Simulation summary

DFT-r2SCAN run on Al3Te2Se2 (space group No. 12) finished: N(E) within ~0.2 eV of E_F = 0.214 states/eV per atom, G_VRH = 31.74 GPa, Hill Young's modulus E_H = 78.69 GPa, VRH Poisson's ratio = 0.239, polycrystalline longitudinal sound velocity = 4.327 km s⁻¹, transverse wave speed c_T in a polycrystalline solid = 2.532 km s⁻¹
DFT-r2SCAN run on WCo3Al2 (space group No. 123) (remark: doubtful: two programs disagree under PBEsol) finished: k at 589 nm = 3.229
DFT-PBEsol run on Fe3Ni5 (space group No. 123), at 6 GPa finished: net magnetization = 1.3 μB per atom
AM05 run on Y4SSe5 (space group No. 12), on the lattice of Sc4SSe5 finished: computed band gap = 0.0 eV
MACE-MPA-0 (machine-learned potential) run on Cd4SnTe5 (space group No. 139) finished: cell volume per atom = 30 Å3/atom
DD-r²SCANH run on CsCl-type CsBr (space group Pm-3m) finished: computed direct band gap = 7.130 eV; vs measured: band gap 7.3 eV
DFT-PBEsol run on Sn3HfS3Se5 (space group No. 156), +2% biaxial strain in the (0001) plane finished: photon energy at which the absorption coefficient reaches 10 μm⁻¹ = 1.643 eV, reflectance at 589 nm = 36.88 %, index of refraction n for 589 nm light = 3.803, k at 589 nm = 1.015, index of refraction n for 193 nm light = 1.466, k at 193 nm = 2.463
DFT-r2SCAN run on Ba7GaBi2O2 (space group No. 139) finished: N(E) within ~0.4 eV of E_F = 0.458 states/eV per atom
HSE03+SOC run on Mg4Sn2STe5 (space group P3m1) finished: cell volume per atom = 27 Å3/atom
DFT-PBEsol run on Ag6AsPS8 (space group No. 6), on the lattice of Ag6AsPSe8 finished: effective mass of electrons = 0.14 m_0
DFT-HSE06 run on Bi6GeTe3Se2 (space group No. 12) finished: computed band gap = 0.0 eV
DFT-HSE06 run on LaPd6Sb (space group No. 123) finished: computed band gap = 0.0 eV
DFT-HSE06 run on MgZn3STe3 (space group Amm2) finished: first-shell Zn bond distance (max.) = 2.700 Å
DFT-PBEsol run on AuAlSiSe4 (space group No. 82) finished: K_0 = 43 GPa
PET-OMat-S+D3(BJ) (machine-learned potential) run on Cd4Hg2SeSTe4 (space group No. 21), +1% biaxial strain in the (001) plane finished: cell volume per atom = 32 Å3/atom
DFT-PBEsol run on Cs2PbCrCl6 (space group Fm-3m), spins alternating (001) planes finished: net magnetization = 0.0 μB per atom
MACE-MPA-0 (machine-learned potential) run on AgZn5 (space group No. 65) finished: cell volume per atom = 15 Å3/atom
DFT-PBEsol run on Hf8NiAu3 (space group No. 123) finished: ΔH_f = -0.4 eV atom⁻¹
DFT-HSE06 run on K2Fe2AlGaH12 (space group No. 5), +3% biaxial strain in the (001) plane finished: computed band gap = 3.5 eV
DFT-PBEsol run on Cd4GeSiO8 (space group No. 10), +0.8% biaxial strain in the (010) plane (remark: doubtful: two programs disagree under PBEsol) finished: directionally averaged hole effective mass (harmonic mean) = 1.881 m_0
BEEF-vdW run on NbW2S6 (space group No. 8) (remark: doubtful: it includes the strain energy of another functional's geometry) finished: ΔH_f = -0.9 eV atom⁻¹
DFT-PBEsol run on CePtPO (space group No. 129), at 8 GPa finished: N(E) within ~0.2 eV of E_F = 0.983 states/eV per atom
DFT-r2SCAN run on Ge3Se4 (space group No. 55) finished: computed band gap = 0.0 eV
DFT-PBEsol run on Cd6Cu (space group R-3) (remark: doubtful: it relaxed to a cell whose proportions differ from the given one's by over 8%) finished: N(E) within ~0.2 eV of E_F = 0.340 states/eV per atom